Formula & System & Theory & E$_{vac}$ − E$_{F}$ [eV] \\
\hline
LaCuIn$_{2}$ & slab cut parallel to the (001) plane, about 11 Å thick (on the ordered crystal's own axes) & v2-sregTM & 4.05 \\